First-principles data

DFT-PBEsol gives Ni5Ag3 (No. 69) (ε_[100] = -2.4%, uniaxial) a net magnetic moment of 0.25 μB/atom.
AM05 predicts that MnRh2S4 (No. 227) has a net magnetic moment of 0.00 μB/atom.
DFT-PBEsol gives Co5Pd (P4/mmm) (+3% biaxial strain in the (110) plane) a net magnetic moment of 1.43 μB/atom.
BEEF-vdW gives CrCo2CuN (No. 123) a net magnetic moment of 0.86 μB/atom.